Simulation summary

Na2TiOS2 (P21/c), electrons
functional: HSE06 + spin-orbit coupling
remark: The electrons are so heavy that they may hop rather than move in bands, which the calculation assumes
Seebeck coefficient at 600 K (doping 1e+18 per cm³): -808 μV/K
Seebeck coefficient at 600 K (doping 1e+19 per cm³): -610 μV/K
Seebeck coefficient at 600 K (doping 1e+20 per cm³): -411 μV/K
Seebeck coefficient at 600 K (doping 1e+21 per cm³): -215 μV/K

WAl12 (Im-3), at 300 K
functional: r²SCAN
median free path (heat carriers): 23 nm
median speed (heat carriers): 3.5 km/s
median lifetime (heat carriers): 6.1 ps

monoclinic Cr2HfS4 (C2/m, #12), at T = 300 K
functional: r²SCAN
remark: metallic, and in good metals electrons carry most of the heat; the lattice part leaves out scattering by electrons, so may be too high
lattice thermal conductivity: 3.1 W/(m K)
isotopically pure lattice thermal conductivity: 3.1 W/(m K)
lattice thermal conductivity in 100 nm grains: 2.1 W/(m K)
lattice thermal diffusivity: 1.5 mm²/s
isochoric heat capacity: 2.05 MJ/(m³ K)
heat capacity weighted anharmonic linewidth percent of frequency: 2.8

AgO (I41/a), electrons
functional: HSE06 + spin-orbit coupling
Seebeck coefficient at 300 K (doping 1e+18 per cm³): -615 μV/K
Seebeck coefficient at 300 K (doping 1e+19 per cm³): -417 μV/K
Seebeck coefficient at 300 K (doping 1e+20 per cm³): -221 μV/K
Seebeck coefficient at 300 K (doping 1e+21 per cm³): -61 μV/K

rhombohedral InS2Y (R3m, #160)
functional: r²SCAN+rVV10
remark: without LO-TO splitting
highest zone-center phonon: 273 cm⁻¹

rhombohedral Fe2MgO6Pd (R3, #146), at T = 300 K
functional: r²SCAN+U
cubic forces at classical thermal displacements percent of harmonic: 15
four phonon percent of heat carrying phonons scattering: 3
tunnelling percent of conductivity: 2

trigonal Ca2I6Sn (P-31m, #162), at T = 300 K
functional: r²SCAN+rVV10
cubic forces at classical thermal displacements percent of harmonic: 26
four phonon percent of heat carrying phonons scattering: 19
tunnelling percent of conductivity: 8

monoclinic CaHfO5Si (C2/c, #15), electron transport
functional: HSE06 + spin-orbit coupling
Seebeck coefficient at 300 K (doping 1e+18 per cm³): -425 μV/K
Seebeck coefficient at 300 K (doping 1e+19 per cm³): -234 μV/K
Seebeck coefficient at 300 K (doping 1e+20 per cm³): -100 μV/K
Seebeck coefficient at 300 K (doping 1e+21 per cm³): -42 μV/K